First-principles data

With DFT (r2SCAN), we obtain for Al<sub>4</sub>RhSrSi<sub>2</sub> (P4/mmm) a total magnetic moment per atom of 0.00 μB per atom.